r2SCAN+rVV10 predicts that the (100) surface of Sc4Ru3Co (I4/mmm) (8.9 Å film) has a workfunction of 4.08 eV.